{"formula": "MgTi2Co2", "sg": "P4/mbm", "xc": "r2SCAN", "net magnetic moment μ [Bohr magnetons per atom]": 0.00}
{"formula": "K3Pu2O5F2", "sg": "I4/mmm", "xc": "r2SCAN", "nearest-neighbour Pu–O distance [angstrom]": 2.14, "nearest-neighbour Pu–F distance [angstrom]": 2.30, "nearest-neighbour K–F distance [angstrom]": 2.60, "nearest-neighbour K–O distance [angstrom]": 2.89}